Simulation summary

| Compound | System | Functional | Remark | Result |
|---|---|---|---|---|
| α-cristobalite SiO2(101) with 4.9 single silanols per nm² | reaction O-Mn(iPr-amd)* + H2O + H2O → O-Mn(OH)* + HiPr-amd + H2O (co-reactant's ligand exchange; following O-H* + Mn(iPr-amd)2 → O-Mn(iPr-amd)* + HiPr-amd; the grafted Mn is bonded to one O and one OH of the surface; iPr-amd = N,N'-diisopropylacetamidinato), 1.63 nm² cell | RPBE//r2SCAN+rVV10 | r2SCAN+rVV10 missed its lab check on barriers; a barrierless path may exist; a lower path may exist | activation barrier relative to the adsorbed state 0.32 eV; ETS − E(separated reactants) -0.10 eV; barrier for the back reaction of the adsorbed products 0.59 eV; max(Ej − Ei) over all states i and later states j of the reaction path, including the desorbed state 0.54 eV |
| H-terminated Ge(111) (one H per surface Ge atom) | etch step (*Ge)Ge(OH)3 + HF(g) → *GeH + GeF(OH)3(g) (HF breaking the last Ge-Ge back bond; once the site has reacted with 2 H2O), 1.25 nm² supercell | RPBE//r2SCAN+rVV10 | r2SCAN+rVV10 missed its lab check on barriers | activation barrier relative to the adsorbed reactants 2.01 eV; energy of the transition state with respect to the infinitely separated reactants 1.71 eV |